DFT results

Calculations on decohesion at a (001) layer of tin atoms substituting for silicon in MoSi$_{2}$ [I4/mmm] (C11b structure with 2.44 Sn atoms per nm² (equivalently 1 per 4 2D primitive cells), neutral cell, separation between planes 1.33 Å apart, both cleavage faces terminated by Si) with PBEsol on rescaled r2SCAN geometries (remark: not checked against measurements) yield a change in unrelaxed cleavage energy per Sn atom with respect to the pristine crystal of -1.55 eV, a σ$_{max}$ of the rigid traction–separation curve (estimated at the r²SCAN peak position) of 31.6 GPa and a relative change in maximum cleavage stress with respect to the pristine crystal, estimated at the separation where the r²SCAN traction peaks of -11.8 %.